First-principles data

At the LDA level, a (1 1 0)-oriented cubic Ni-Cu-Al compound NiCuAl2 surface (space group Fm-3m, cubic) (6.2 Å thin film) shows an average DOS within approximately ±0.2 eV of the Fermi level of 0.395 states/eV per atom. At the r2SCAN level, a (1 1 0)-oriented cubic Y-Ru-Co compound Y2RuCo surface (space group Fm-3m, cubic) (14.1 Å thin film) (remark: doubtful: the cells may be in different spin or electronic states, so their differences needn't come from the stated change) shows an average DOS within approximately ±0.2 eV of the Fermi level of 0.819 states/eV per atom. According to r2SCAN, the (1 0 0) surface of orthorhombic titanium carbide (Ti2C) (space group Pnma, orthorhombic) (5.0 Å thin film) has an average DOS within approximately ±0.2 eV of the Fermi level of 0.796 states/eV per atom. According to r2SCAN+SOC, the (110) surface of NbW2Ge2Si4 (space group I4mm) (9.2 Å film) has an average DOS within approximately ±0.2 eV of the Fermi level of 0.520 states/eV per atom. According to OFR2, tetragonal Ru-Rh-Pt-Al compound RuRhPt2Al4 (space group P4mm, tetragonal) has an average DOS within approximately ±0.2 eV of the Fermi level of 0.273 states/eV per atom. At the r2SCAN+rVV10 level, a (0 1 0)-oriented orthorhombic La-Co-Au compound La5CoAu2 surface (space group Pbam, orthorhombic) (18.6 Å thin film) shows an average DOS within approximately ±0.2 eV of the Fermi level of 0.957 states/eV per atom. According to PBEsol, monoclinic calcium ruthenium rhodium oxide (Ca2RuRhO6) (space group C2/m, monoclinic) has an average DOS within approximately ±0.2 eV of the Fermi level of 0.667 states/eV per atom, a spin polarisation of the electronic states near the Fermi level of -9.67 %, a Hill shear modulus of 82.91 GPa, a VRH-averaged elastic modulus E of 214.6 GPa, a max. atomic spin moment ms of 0.175 Bohr magnetons and a νH of 0.294. According to LDA, a (10-10)-oriented hexagonal Mg-Sc-Ga compound MgScGa surface (space group P-62m, hexagonal) (18.1 Å thin film) has an average DOS within approximately ±0.2 eV of the Fermi level of 0.537 states/eV per atom. According to AM05, the (110) surface of Zr2NbBi (space group P4/mmm) (15.5 Å film) has an average DOS within approximately ±0.2 eV of the Fermi level of 0.793 states/eV per atom. At the HSE06 level, the (010) surface of CaPtAl (space group Pbcm) (3.8 Å film) shows an average DOS within approximately ±0.2 eV of the Fermi level of 0.506 states/eV per atom. According to HSEsol, a (0 1 0)-oriented monoclinic Ba-Cu-In compound Ba3CuIn surface (space group C2/m, monoclinic) (8.6 Å thin film) has an average DOS within approximately ±0.2 eV of the Fermi level of 0.853 states/eV per atom. At the r2SCAN+SOC level, CaYZn4 (space group Immm) shows an average DOS within approximately ±0.2 eV of the Fermi level of 0.525 states/eV per atom. According to HSE06, a (0 0 1)-oriented orthorhombic Cu-Zn compound Cu5Zn6 surface (space group Immm, orthorhombic) (11.3 Å thin film) has an average DOS within approximately ±0.2 eV of the Fermi level of 0.232 states/eV per atom. According to HISS, a (10-10)-oriented NiAs-type CoS surface (space group P63/mmc, hexagonal) (14.3 Å thin film) has an average DOS within approximately ±0.2 eV of the Fermi level of 0.335 states/eV per atom. At the HSE06 level, the (0 0 1) surface of orthorhombic cerium silver silicide (CeAgSi2) (space group Cmcm, orthorhombic) (4.1 Å thin film) shows an average DOS within approximately ±0.2 eV of the Fermi level of 0.354 states/eV per atom, a spin polarisation of the electronic states near the Fermi level of 1.75 % and a max. atomic spin moment ms of 0.973 Bohr magnetons. At the LDA level, a (0 0 1)-oriented tetragonal PdTeI surface (space group P42/mmc, tetragonal) (5.6 Å thin film) shows an average DOS within approximately ±0.2 eV of the Fermi level of 0.685 states/eV per atom. At the HSE06 level, tetragonal silver copper antimonide (AgCuSb) (space group P4/nmm, tetragonal) shows an average DOS within approximately ±0.2 eV of the Fermi level of 0.281 states/eV per atom. According to SCAN+rVV10, the (1 0 0) surface of tetragonal strontium manganese antimonide (SrMnSb2) (space group P4/nmm, tetragonal) (4.4 Å thin film) (remark: not the ground state) has an average DOS within approximately ±0.2 eV of the Fermi level of 0.378 states/eV per atom, a spin polarisation of the electronic states near the Fermi level of -9.60 % and a max. atomic spin moment ms of 3.842 Bohr magnetons. At the r2SCAN level, a (1 0 0)-oriented tetragonal Ti-Ru-Fe compound Ti6RuFe surface (space group I4/mmm, tetragonal) (8.5 Å thin film) shows an average DOS within approximately ±0.2 eV of the Fermi level of 0.906 states/eV per atom. According to optB88-vdW, the (10-10) surface of LiYCu2P2 (space group P-3m1) (3.4 Å film) has an average DOS within approximately ±0.2 eV of the Fermi level of 0.285 states/eV per atom. At the r2SCAN level, a (10-10)-oriented trigonal Ti-Mo-Al compound Ti3MoAl2 surface (space group P-3m1, trigonal) (15.4 Å thin film) shows an average DOS within approximately ±0.2 eV of the Fermi level of 0.587 states/eV per atom. At the SG4 level, tetragonal Pd-Al compound Pd8Al (space group I4/mmm, tetragonal) shows an average DOS within approximately ±0.2 eV of the Fermi level of 1.109 states/eV per atom. At the LDA level, the (1 0 0) surface of tetragonal iron palladium phosphide (FePdP) (space group P4/nmm, tetragonal) (7.2 Å thin film) shows an average DOS within approximately ±0.2 eV of the Fermi level of 0.808 states/eV per atom and a max. atomic spin moment ms of 1.964 Bohr magnetons. According to r2SCAN+D3(BJ), the (1 0 1) surface of tetragonal hafnium telluride (Hf5Te4) (space group I4/m, tetragonal) (7.0 Å thin film) has an average DOS within approximately ±0.2 eV of the Fermi level of 0.683 states/eV per atom.